DFT results

CoPt2Al4 (space group P2/m) by GAM => DOS near EF (about ±0.4 eV) 0.265 states/eV per atom
hexagonal Nb-Au-In compound NbAuIn (space group #194) by TM => DOS near EF (about ±0.4 eV) 0.897 states/eV per atom
ε-TaN (space group #189), Cr_Ta defect (6-fold site), 5.56% Cr substitution by DFT-PBEsol (remark: doubtful: this method may have relaxed the cell to another structure than the given one) => DOS near EF (about ±0.4 eV) 0.225 states/eV per atom, near-EF spin polarization 47.55 %, net spin magnetic moment per cell 1.436 μ_B, maximum spin magnetic moment on a single atom 1.454 μ_B
TiCoAl (space group I4mm), neutral Al vacancy, 27-atom cell by HSE12s => DOS near EF (about ±0.4 eV) 0.541 states/eV per atom
Ti2NbNi3Cu3Al3 (space group Imm2) by hybrid DFT (HSE06) => DOS near EF (about ±0.4 eV) 0.225 states/eV per atom, formation energy referenced to the F-43m phases of TiNiCuAl and NbNiCuAl -19.34 meV per atom
L11 PdAg, Cu_Pd defect, on 1 of 16 sublattice sites by hybrid DFT (HSE06) => DOS near EF (about ±0.4 eV) 0.282 states/eV per atom
Sc4GeTe4 (space group C2/m), Bi substituting for Te (4-fold site), 1 in 24 by DFT (LDA) => DOS near EF (about ±0.4 eV) 0.233 states/eV per atom
hexagonal ordered Sn0.5Ge0.25Si0.25 (space group #186), In_Sn defect (next to 1 Ge and 3 Sn), on 1 of 16 sublattice sites by v2-sregTM (remark: doubtful) => DOS near EF (about ±0.4 eV) 0.193 states/eV per atom
orthorhombic yttrium iridium silicide (YIrSi) (space group #62), V_Si^{0} defect, supercell size: 24 atoms by v2-sregTM => DOS near EF (about ±0.4 eV) 0.496 states/eV per atom
monoclinic Hf8C2N3 (space group #12) by r2SCAN+SOC => DOS near EF (about ±0.4 eV) 0.403 states/eV per atom
Zr2TaNbTe8 (space group P-3m1), neutral Nb-on-Zr antisite, 36-atom cell by rVV10 => DOS near EF (about ±0.4 eV) 0.577 states/eV per atom
tetragonal Y-Au-Ga compound YAu2Ga2 (space group #139) by DFT-PBEsol => DOS near EF (about ±0.4 eV) 0.446 states/eV per atom